compound	symmetry	case	method	result
cubic Rb3Bi	-	-	AM05	volume per atom 45.8 Å³ per atom
(11-20)-oriented CrRh3 surface	P-6m2, No. 187	4.0 Å slab	r²SCAN+rVV10	theoretical band gap 0.00 eV